Computed values

crystal & space group & method & volume per atom [Å³/atom] \\
\hline
Pd$_{6}$SiGe$_{2}$ & P3 & DFT-PBE & 15.2 \\